Simulation summary

clean C54-TiSi2(001) surface, reaction MoCp2H2 → C10H11Mo* + H* (by C-H scission, with further changes of bonds; MoCp2H2 = bis(cyclopentadienyl)dihydridomolybdenum), 1.57 nm² cell / r2SCAN+rVV10 (remark: the slab has a lower form) / QTAIM charge of the reacting Ti atom at the transition state: 1.42 e / QTAIM charge of the reacting C atom at the transition state: -0.48 e / QTAIM charge of the reacting H atom at the transition state: -0.21 e
clean (100) surface of TiN, reaction [C2H3O2]* + MoOCl4 → Cl* + [C2H3O2]MoOCl3* at a full inhibitor layer of acetic acid (bound by AcOH → C2H3O2* + ½ H2; 5.6 per nm²), 1.78 nm² cell / r2SCAN+rVV10 (remark: an unconfirmed saddle) / QTAIM charge of the reacting Ti atom at the transition state: 2.01 e / QTAIM charge of the reacting O atom at the transition state: -1.26 e / QTAIM charge of the reacting Mo atom at the transition state: 2.20 e / QTAIM charge of the reacting Cl atom at the transition state: -0.57 e
clean rutile TiO2(110) surface, etch step CF4(g) → CF3 (on 1 O and 1 Ti) + F (on 1 Ti) (CF4 breaking its C-F bond), 1.15 nm² cell / r2SCAN+rVV10 (remark: sensitive to the slab's thickness) / Bader atomic charge of the reacting titanium atom in the transition-state structure: 2.41 e / Bader atomic charge of the reacting oxygen atom in the transition-state structure: -1.10 e / Bader atomic charge of the reacting carbon atom in the transition-state structure: 2.61 e / Bader atomic charge of the reacting fluorine atom in the transition-state structure: -0.67 e